We ran optPBE-vdW on the (001) surface of LiScF4 in I41/a (12.5 Å film) and found that its E_vac − E_CBM is 3.42 eV.
We ran PBEsol on BaFe4Sb12 in Im-3 and found that its near-Fermi-level density of states (DOS, window half-width ≈ 0.4 eV) is 0.745 states/eV per atom, its spin polarisation near the Fermi level is -42.11 % and its largest on-site spin moment is 0.496 μB.
We ran r2SCAN on AgGe2As3 in Cc and found that its shortest interatomic distance is 2.395 Å.
We ran r2SCAN on a film with its surfaces parallel to the (001) planes of CaPtH4 (≈10-Å-thick layer with the outermost H substituted by F, indices in the ordered crystal's lattice basis) and found that its ionisation energy is 4.98 eV.
We ran rev-vdW-DF2 on Li substituting for Nb in Nb3Te in Pm-3n (1 in 24) and found that its near-Fermi-level density of states (DOS, window half-width ≈ 0.4 eV) is 0.568 states/eV per atom.
When the (100) surface of HfCuGe2 in P4/nmm (3.8 Å film) is calculated with r2SCAN, the near-Fermi-level density of states (DOS, window half-width ≈ 0.2 eV) is 0.413 states/eV per atom.
When MgGa2GeN4(100) in I-42m (11.4 Å slab) is calculated with r2SCAN, the ionisation energy is 6.07 eV.
When ZrTa2WC4 in R3m is calculated with HSE06 (remark: doubtful: it includes the strain energy of another functional's geometry), the formation enthalpy is -0.59 eV atom⁻¹.
We ran r2SCAN+SOC on BaSbAs(11-20) in P3m1 (12.0 Å slab) and found that its near-Fermi-level density of states (DOS, window half-width ≈ 0.2 eV) is 0.308 states/eV per atom.
We ran TM on titanium-site zirconium (ZrTi) in TiCoAl in I4mm (substituted fraction x = 1/9) (remark: doubtful: it includes the strain energy of another functional's geometry) and found that its substitution energy E_sub is 0.34 eV.
When ruthenium-site palladium (PdRu) in La4RuZn2 in C2/m (substituted fraction x = 1/4) is calculated with BEEF-vdW, the near-Fermi-level density of states (DOS, window half-width ≈ 0.4 eV) is 0.979 states/eV per atom.
We ran LDA on the (0001) surface of Pd2Se3 in R-3c (10.9 Å film) and found that its near-Fermi-level density of states (DOS, window half-width ≈ 0.4 eV) is 0.515 states/eV per atom.
When the (100) surface of CaCu2Al2 in P4/nmm (8.3 Å film) is calculated with PBEsol, the γ_surf is 1.17 J/m^2.
When Heusler Ni2CuSb is calculated with HSE06, the calculated Eg is 0.00 eV.
We ran r2SCAN on tellurium-site bismuth (BiTe) in AgCd2AlTe4 in I-42m (substituted fraction x = 1/16) and found that its total magnetization of the cell is 1 μB and its largest on-site spin moment is 0.241 μB.
When Hf3Sb in P1 is calculated with N12, the near-Fermi-level density of states (DOS, window half-width ≈ 0.4 eV) is 0.723 states/eV per atom.